HSE gives H2K2STe (Cm) a calculated band gap E_g of 1.72 eV. HSE06+BSE predicts that InGa3S4 (Pm) has a refractive index n at 589 nm with electron-hole interaction of 3.359. GGA-PBEsol gives Ir10MoTa (C2/m) a B_0 of 365 GPa. r²SCAN gives Be2Ge2BiSb3 (C2) a cell volume per atom of 26.0 Å3/atom.